Computed values

We ran PBEsol on Mn_Cr in CrCuAl2 intermetallic [P4/mmm, no. 123] (1 in 8) and found that its mean density of states in a window of roughly ±0.4 eV centred on E_F is 0.546 states/eV per atom, its spin polarization P close to the Fermi level is 7.57 % and its largest single-site spin moment (m_max) is 2.063 μB.
When neutral Vac_Ge in lanthanum cobalt germanide La5Co2Ge [Fmmm, no. 69] (32-atom cell) is calculated with PBEsol, the mean density of states in a window of roughly ±0.4 eV centred on E_F is 0.988 states/eV per atom.
When Pb_Mg in barium magnesium germanide BaMg2Ge2 [I4/mmm, no. 139] (1 in 10) is calculated with r2SCAN, the mean density of states in a window of roughly ±0.4 eV centred on E_F is 0.347 states/eV per atom.
When neutral Si_i in lanthanum cobalt silicide La2CoSi [R3m, no. 160] (28-atom cell) is calculated with v2-sregTM, the mean density of states in a window of roughly ±0.4 eV centred on E_F is 1.135 states/eV per atom.
When neutral Vac_Hf (site 4 of 4) in ordered Hf0.875Ti0.125C [P4/mmm, no. 123] (32-atom cell) is calculated with AM05, the mean density of states in a window of roughly ±0.4 eV centred on E_F is 0.244 states/eV per atom.
When C4In2P2ScTi7 [Cm, no. 8] (close pair) is calculated with PBEsol, the mean density of states in a window of roughly ±0.4 eV centred on E_F is 0.516 states/eV per atom and the defect–defect interaction energy (negative if attractive) is 0.236 eV.
When Cd substituting for Zn in La4Pt3Zn [Pmm2] (1 in 4) is calculated with HISS, the mean density of states in a window of roughly ±0.4 eV centred on E_F is 0.620 states/eV per atom.
We ran PBEsol on Ru_Ti (next to 4 C and 2 N) in ordered Hf0.5Ti1.5CN [P4/mmm, no. 123] (1 in 12) and found that its mean density of states in a window of roughly ±0.4 eV centred on E_F is 0.344 states/eV per atom.
We ran rMS-RPBEl on Ta_Ti in Mg2TiGa intermetallic [P4/mmm, no. 123] (1 in 8) and found that its mean density of states in a window of roughly ±0.4 eV centred on E_F is 0.523 states/eV per atom.
When neutral Vac_S (site 1 of 4) in titanium molybdenum sulfide TiMo3S8 [Pmm2, no. 25] (24-atom cell) is calculated with HSE03, the mean density of states in a window of roughly ±0.4 eV centred on E_F is 0.146 states/eV per atom.
When Ga_Nb (7-fold site) in niobium selenide Nb5Se4 [I4/m, no. 87] (1 in 15) is calculated with HISS, the mean density of states in a window of roughly ±0.4 eV centred on E_F is 0.360 states/eV per atom.
When neutral Sn_Ti (next to 2 Sn and 10 Ti) in Ti8Sn intermetallic [I4/mmm, no. 139] (27-atom cell) is calculated with HSE06, the mean density of states in a window of roughly ±0.4 eV centred on E_F is 0.757 states/eV per atom.
When Ge_Ga in LaIr2Ga2 intermetallic [I4/mmm, no. 139] (1 in 10) is calculated with r2SCAN, the mean density of states in a window of roughly ±0.4 eV centred on E_F is 0.418 states/eV per atom.
When Hf6Zn5CoN2 [Ima2] (middle pair) is calculated with LDA (remark: doubtful: the average over energy may be far from the value at the Fermi level itself, and can even change the other way), the mean density of states in a window of roughly ±0.4 eV centred on E_F is 0.589 states/eV per atom.
We ran HSE06 on ordered Sr0.5Ca2.5V2O7 [Amm2, no. 38] and found that its mean density of states in a window of roughly ±0.4 eV centred on E_F is 0.221 states/eV per atom.
When neutral Vac_La (next to 6 B, 2 La and 12 Ni) in lanthanum nickel gallium boride LaNi3GaB [P-31m, no. 162] (36-atom cell) is calculated with HISS, the mean density of states in a window of roughly ±0.4 eV centred on E_F is 0.304 states/eV per atom.
We ran r2SCAN+SOC on the (001) surface plane of Ca4Ir intermetallic [I41/amd, no. 141] (8.1 Å film) and found that its mean density of states in a window of roughly ±0.4 eV centred on E_F is 0.652 states/eV per atom.
We ran r2SCAN on a neutral Sn vacancy in Mg5Sn2 [C2/c] (28-atom cell) and found that its mean density of states in a window of roughly ±0.4 eV centred on E_F is 0.347 states/eV per atom.
When ordered ZrSiTe0.5Se0.5 [P4mm, no. 99] is calculated with r2SCAN (remark: doubtful), the mean density of states in a window of roughly ±0.4 eV centred on E_F is 0.179 states/eV per atom.
When ordered Ta0.1875Nb0.8125 [Amm2, no. 38] is calculated with HSE06, the mean density of states in a window of roughly ±0.4 eV centred on E_F is 1.153 states/eV per atom.
When the vanadium nickel germanide VNiGe [Pnma, no. 62] is calculated with LDA, the mean density of states in a window of roughly ±0.4 eV centred on E_F is 0.825 states/eV per atom.
We ran r2SCAN on a neutral Zr-on-Ta antisite (site 1 of 3) in ZrTaC2 [P3m1] (36-atom cell) and found that its mean density of states in a window of roughly ±0.4 eV centred on E_F is 0.248 states/eV per atom.
We ran BLYP on TiV4W [F-43m] and found that its mean density of states in a window of roughly ±0.4 eV centred on E_F is 1.341 states/eV per atom.
When A15 Mo3Pt [Pm-3n, no. 223] is calculated with HSE06, the mean density of states in a window of roughly ±0.4 eV centred on E_F is 0.798 states/eV per atom.
We ran rVV10 on Ge_Al (next to 6 Al, 1 Co, 1 Cu and 4 W) in W4CoCuAl10 intermetallic [Pmmm, no. 47] (10% Ge) and found that its mean density of states in a window of roughly ±0.4 eV centred on E_F is 0.411 states/eV per atom, its spin polarization P close to the Fermi level is -35.18 %, its total spin magnetic moment of the cell is 1.242 μB and its largest single-site spin moment (m_max) is 1.097 μB.
We ran r2SCAN on a neutral In-on-Pd antisite in PdNiCuIn2 [P3m1] (30-atom cell) and found that its mean density of states in a window of roughly ±0.4 eV centred on E_F is 0.453 states/eV per atom.
When LaNi2Ga [R-3m] is calculated with HSE06, the mean density of states in a window of roughly ±0.4 eV centred on E_F is 0.527 states/eV per atom.
When Pd_Ni (site 2 of 3) in GeNi4Sb3Y2 [C222, no. 21] (1 in 12) is calculated with LDA, the mean density of states in a window of roughly ±0.4 eV centred on E_F is 0.450 states/eV per atom.
We ran r2SCAN on Pb_Sn (site 1 of 4) in Ba2Ga3Sn5 intermetallic [C222, no. 21] (1 in 15) and found that its mean density of states in a window of roughly ±0.4 eV centred on E_F is 0.385 states/eV per atom.
We ran PBEsol on manganese incorporated on the yttrium sublattice in ThSi2-type YSi2 [I4_1/amd] (on 1 of 10 sublattice sites) and found that its mean density of states in a window of roughly ±0.4 eV centred on E_F is 0.468 states/eV per atom, its spin polarization P close to the Fermi level is -5.31 %, its total spin magnetic moment of the cell is 1.194 μB and its largest single-site spin moment (m_max) is 1.290 μB.
We ran HSE06 on Au2Zn3Sn2 [P63/mmc] and found that its mean density of states in a window of roughly ±0.4 eV centred on E_F is 0.296 states/eV per atom.
We ran PBEsol on AgAl intermetallic [P63/m, no. 176] (remark: doubtful) and found that its mean density of states in a window of roughly ±0.4 eV centred on E_F is 0.201 states/eV per atom.